DFT results

Ca2SnO4 (calcium orthostannate) (space group Cmce) was studied in DFT-r2SCAN, where its density ρ equals 4.60 g/cm3.
Ce3In (space group Pm-3m) was studied in DFT-r2SCAN, where its density ρ equals 7.57 g/cm3.
Within DFT-r2SCAN, InCr5Se8 (space group Cm) is found to have a density ρ of 5.48 g/cm3.
In2AlF5 (space group Cmcm) was studied in r²SCAN+rVV10, where its density ρ equals 4.03 g/cm3.
Within DFT-r2SCAN, Zr2Bi (space group I4/mmm) (remark: elastically unstable) is found to have a density ρ of 9.09 g/cm3.
Within DFT-r2SCAN, Zr2NiSb2 (space group P63/mmc) is found to have a density ρ of 7.76 g/cm3.
Within DFT-r2SCAN, CeAlSi2 (space group P-3m1) is found to have a density ρ of 4.45 g/cm3.
Within DFT-r2SCAN, Y2Zn2InAl (space group Cm) is found to have a density ρ of 5.77 g/cm3.
Within DFT-r2SCAN, In5Bi (space group R32) is found to have a density ρ of 7.80 g/cm3.
Within DFT-r2SCAN, BaMg2Ge (space group P4/nmm) (remark: elastically unstable) is found to have a density ρ of 3.75 g/cm3.
ZrCo3 (space group R-3m) was studied in DFT-r2SCAN, where its density ρ equals 8.33 g/cm3.
Sc2ZrFe4Ge4 (space group Immm) was studied in DFT-r2SCAN, where its density ρ equals 6.66 g/cm3.
Within r²SCAN+U, CaFe3Si4O12 (space group C2) is found to have a density ρ of 3.80 g/cm3.
NiIn6Bi2 (space group P-62m) was studied in r²SCAN+rVV10 (remark: elastically unstable), where its density ρ equals 8.51 g/cm3.
Within DFT-r2SCAN, AgCuP2O6 (space group C2/c) (remark: elastically unstable) is found to have a density ρ of 4.22 g/cm3.
Within DFT-r2SCAN, Sr2Pt4Sn3Bi (space group P-4m2) is found to have a density ρ of 10.6 g/cm3.